With r²SCAN, we obtain for Rh5AgSn2 (Cmmm) a net magnetization of 0.00 μB/atom.
Calculations on cubic CsPbCl3 with r²SCAN yield a net magnetization of 0.00 μB/atom.
Calculations on Au2Al3Ge (Pn-3m) with r²SCAN yield a net magnetization of 0.00 μB/atom.
Calculations on CrB-type SrGe with r²SCAN yield a net magnetization of 0.00 μB/atom.
With r2SCAN+rVV10, we obtain for Cd14TiSe16 (P-421m) a net magnetization of 0.00 μB/atom.
Calculations on InVI3 (Cmcm) with r2SCAN+U (remark: the magnetic order is undecided) yield a net magnetization of 0.00 μB/atom.
With r2SCAN+rVV10, we obtain for As2SeS2 (C2/m) a net magnetization of 0.00 μB/atom.
Calculations on MgGaON (Pca21) with r²SCAN yield a net magnetization of 0.00 μB/atom.
Calculations on LiReO3 (Pnna) with r²SCAN yield a net magnetization of 0.00 μB/atom.
Calculations on AuPO3 (Pmma) with r2SCAN+rVV10 yield a net magnetization of 0.00 μB/atom.
With r²SCAN, we obtain for ZnSnO2 (Pnnm) a net magnetization of 0.00 μB/atom.
With r²SCAN, we obtain for La2OTe2 (Ibam) a net magnetization of 0.00 μB/atom.